DFT results

* V₃BC₂ (No. 5), temperature: 1600: PET-MAD, by classical dynamics at 300 K coefficient of linear thermal expansion (CLTE) at 300 K from MD simulations using a universal machine-learning potential 7.8 ×10⁻⁶ K⁻¹